DFT results

formula & system & method & remark & ⁶⁷Zn quadrupole coupling constant (C_Q) [MHz] \\
\hline
low-density a-InGaZnO4 model with ρ = 4.75 g·cm⁻³ & Zn atom (bonded to 4 O at 1.87 to 2.14 Å), defect-free, quenched sample 4 & HSE06 on r2SCAN geometries & such values missed their lab check; a learned potential made the glass & 35.5 \\
amorphous Ga-Zn oxide (Ga:Zn = 1:5) & Zn atom (bonded to 4 O at 1.94 to 2.00 Å), defect-free, quenched sample 1 & r2SCAN with semicore states & such values missed their lab check; a learned potential made the glass & -11.7 \\